Simulation summary

fluorite-type PtSn2 (Fm-3m, #225) | DFT-PBEsol | bulk modulus 106 GPa